At the hybrid DFT (HSE06) level, a Si dangling bond (backed by three Si, a centre of the Pb family) near the interface of SiO2 on Si(001) under 1.5% biaxial tension (0.9 Å into the Si from interface 1) (remark: one site in one model; shallow levels aren't counted) shows a stable defect charge at E_F − E_V = 0, with E_V that of Si of 0.00 e and a q at E_F = E_CBM of Si of -1 e.